Computed values

Q: What does transition-state theory on r²SCAN+rVV10 give for the reaction Si-O + CH3OH → Si-OCH3 + H-O of one molecule with one Si-O bond in vitreous HfSiO₄ (one scissile bond (1.6 Å, chosen for a low TS), attacked Si center bound to 4 O, leaving-group O to 1 Si and 1 Hf at 151° to the scissile bond) (remark: not checked against measurements; a learned potential made the glass; other bonds change too; may be several orders of magnitude too high; the search is unsure in glasses with a metal; the attacked bond doesn't fully break; no tunnelling or back reaction)?
A: The log10 of the rate per bond in s⁻¹ (in equilibrium with the gas at 1 bar, 25 °C) is -9.1.

Q: What does transition-state theory on r²SCAN+rVV10 give for the reaction Sr-O + NH3 → Sr-NH2 + H-O of one molecule with one Sr-O bond in vitreous SrTiO₃ (a single bond of length 2.41 Å selected for low TS energy, target Sr bound to 7 O, departing O bound to 2 Ti plus 1 Sr at 106° and 159° from the bond) (remark: not checked against measurements; a learned potential made the glass; other bonds change too; the search is unsure in glasses with a metal; rough, as the saddle's unstable mode wasn't resolved; the attacked bond doesn't fully break; no tunnelling or back reaction)?
A: The log10 of the rate per bond in s⁻¹ (in equilibrium with the gas at 1 bar, 400 °C) is 1.2 and the log10 of the rate per bond in s⁻¹ (in equilibrium with the gas at 1 bar, 900 °C) is 2.6.